## K7Sc15S18 (R-3), (0001) surface
r²SCAN+rVV10 results
work function φ: 2.01 eV

## Be4BPS4 (Pmn21), (152) surface
r2SCAN results
surface energy σ: 0.86 J/m²

## In₃Cd₈MgAg₄Se₁₅I (Pm, #6)
r2SCAN results
calculated band gap Eg: 0.80 eV

## Al₂BaC₂ (Amm2, #38)
r2SCAN results
density: 4.38 g/cm3
decomposition energy ΔEd (compound minus competing phases): 58 meV/atom
cohesive energy: 5.06 eV atom⁻¹

## Mg₇TeI₁₂ (R-3, #148)
r²SCAN+rVV10 results
density: 4.52 g/cm3
decomposition energy ΔEd (compound minus competing phases): 47 meV/atom
cohesive energy: 2.79 eV atom⁻¹

## LaAu3O6 (C2/c)
r2SCAN results
mean atomic volume: 14.6 Å³/atom

## Ba₇Na₂Si₂S₇ (P31m, #157)
r2SCAN results
net magnetization: 0.00 Bohr magnetons per atom

## WMg₃O₆ (R-3, #148), compare: mixture
RPBE results
RPBE equilibrium volume: 11.56 Å³/atom
E_form (GGA-RPBE): -2.357 eV atom⁻¹

## NiZrGe (P-62m, #189)
r2SCAN results
mean atomic volume: 15.6 Å³/atom

## Ta₈CsSi₈N₂₀ (P-6m2, #187)
r2SCAN results
bulk modulus: 106 GPa

## ZnIn₂S₄ (zinc thioindate) (I-4, #82)
r²SCAN+rVV10 results
density: 4.25 g/cm3
decomposition energy ΔEd (compound minus competing phases): 30 meV/atom
cohesive energy: 3.56 eV atom⁻¹
measured: ZnIn2S4 ((III)a layered polytype, R3m): density = 4.38 g/cm³

## Zr₃O₂ (R-3c, #167), neutral point defect Va_{O}
r2SCAN results
change in total cell magnetization due to one vacancy: 0.00 Bohr magnetons

## scheelite strontium tungsten oxide, point defect Clᵢ
the study of a defect (r²SCAN, against HSE06's band edges) results
E_form (mid-gap Fermi level, growth conditions favoring the defect): 3.15 eV
E_f(Cl_i) at EF = E_VBM + Eg/2 with μ_Cl at its elemental value: 1.95 eV

## Al₂OsFeTa₂ (P2₁/m, #11)
r2SCAN results
mean energy for a set of vacant lattice sites: 2.53 eV

## Li2Pt2Ti2O9 (P-3c1), face: (0 0 1)
r2SCAN results
weighted surface energy γ̄ (Wulff shape): 0.75 J/m²
dominant facet family's share of the equilibrium crystal shape (ECS) area: 68 %
flatness of the equilibrium crystal habit: 4.2
crystal elongation from the Wulff construction: 1
Wadell sphericity of the Wulff polyhedron: 0.66
5 nm particle formation energy: -1.946 eV atom⁻¹

## Cu6Be17Ga (R3m)
r2SCAN results
density: 4.69 g/cm3
decomposition energy ΔEd (compound minus competing phases): 18 meV/atom
cohesive energy: 3.88 eV atom⁻¹
DOS at the Fermi level: 0.10 per eV per atom

## Zr₁₈CsSi₁₈Te₁₈ (I4/mmm, #139)
r²SCAN+rVV10 results
mean atomic volume: 27.5 Å³/atom

## Ac₅Si₄ (P6/mmm, #191)
r2SCAN results
shear modulus: 33 GPa
Young's modulus (Y): 83 GPa

## Zn₃Mg₂Li (P6₃/mmc, #194)
r2SCAN results
calculated band gap Eg: 0.00 eV

## BiK₃O₃ (I-43m, #217)
r²SCAN+rVV10 results
mean atomic volume: 21.3 Å³/atom

## AlLaCaSi (Amm2, #38)
PBEsol results
shear modulus: 33 GPa
Young's modulus (Y): 83 GPa

## RuNa₂O₃ (C2/c, #15)
HSE06 results
calculated lowest direct bandgap: 2.14 eV

## AsP₃S₆ (P2₁/m, #11), (001)-oriented surface
HSE06, as a correction to r²SCAN+rVV10 results
remark: about 0.5 eV less on a face of like energy
HSE06 depth of the valence band maximum below the vacuum level: 6.19 eV
EA (HSE06): 3.15 eV

## Ni₉ThY₂ (R-3m, #166)
r2SCAN results
mean atomic volume: 14.3 Å³/atom